DFT results

- Al5P4Sb (I-4), (100) surface, 4.4 Å film: r2SCAN+rVV10 ionization energy 5.27 eV
- orthorhombic Ni4Co5Mn (Pmmm): PBEsol (remark: doubtful) bulk modulus B 232 GPa
- monoclinic AlGa3N3P (Pm), neutral native nitrogen interstitial, 32-atom cell: PBEsol (remark: doubtful: the moment doesn't fit the electron count, so bands are partly filled on this k-mesh) net spin magnetisation per cell 0.630 μB, maximum site-projected spin moment 0.088 μB
- orthorhombic SnPtS(100) surface (Pca21), 9.2 Å film: MS0 (remark: doubtful: the k-points may have missed a band edge, or a crossing of bands) calculated min. direct gap 0.422 eV
- monoclinic Zn8VHf3 (Cm), aluminum substitutional on zinc (site 2 of 4), 1 in 24: r²SCAN substitution energy E_sub -0.38 eV
- rhombohedral Mn3N2(0001) surface (R-3c), 6.8 Å film: LDA magnetic moment 0.92 Bohr magnetons per atom
- tetragonal GaFeHf4 (P4/mcc), tin substitutional on gallium, 1 in 4: HSE03 DOS within ~0.4 eV of EF 0.716 states/eV per atom
- Cu2ScMg, (10-10) surface slab, about 11 Å thick (on the ordered crystal's own axes): PBEsol calculated bandgap energy 0.00 eV